Computed values

Formula	Symmetry	Case	Method	Remark	Result
BiGaPd₂Ti₂	I4̄2d	-	optB88-vdW	doubtful: it includes the strain energy of another functional's geometry	formation energy -0.40 eV/atom
Sn3Ge3Se2Te4	P1	-	r2SCAN0	doubtful: the k-mesh, or the interpolation on it, may be too coarse	calculated widest gap near the Fermi level 0.982 eV; calculated gap between filled and empty levels 0.982 eV
Mo2WPt6Cu3	Cmmm	-	GGA-PBEsol	-	volume 14.1 Å³/atom
GaCoRuSi	F4̄3m	neutral cobalt-site vacancy (V_{Co}), 32-atom cell, from the pure elements	r²SCAN	-	formation energy 0.65 eV